Simulation summary

Within ωB97M-V//r2SCAN+rVV10, bis(1-dimethylamino-2-methyl-2-propoxo)nickel adsorbed on hydroxylated α-Al2O3(0001), with 15.3 bridging OH per nm² (coverage 0.73 per nm², intact) (remark: not checked against measurements) is found to have an adsorption energy (negative if bound) of -1.34 eV. H2S on amorphous SiO2 with 4.1 Si-CH3 groups/nm² (adsorbed as the whole molecule, 0.69 per square nanometre) was studied in r2SCAN+rVV10 (remark: not checked against measurements; one small patch, and a learned potential made the glass), where its adsorption energy (negative if bound) equals -0.36 eV. Within HSE06-D3//r2SCAN+rVV10, PH3/Si(100)-(2×1)-F (one F bonded to each dimer atom) (adsorbed as the whole molecule, 0.85 per square nanometre) (remark: not checked against measurements) is found to have an adsorption energy (negative if bound) of -0.36 eV. Within ωB97M-V//r2SCAN+rVV10, O2-adsorbed hydroxylated m-HfO2 (-111) surface, 2.3 bridging and 2.3 terminal OH groups/nm² (adsorbed as the whole molecule, 0.76 per square nanometre) (remark: not checked against measurements) is found to have an adsorption energy (negative if bound) of -0.28 eV.